CaMg5P4 (#164) was studied in GGA-PBEsol, where its mean electron effective mass equals 0.41 electron masses.
BiGaO3 (#8) was studied in AM05, where its mean electron effective mass equals 0.37 electron masses.
BaSrSbCl (#160) was studied in GLLB-SC, where its mean electron effective mass equals 0.47 electron masses.
MnC2N2SeS (Cm) was studied in r2SCAN+rVV10 (remark: not the ground state; doubtful), where its mean electron effective mass equals 1.16 electron masses.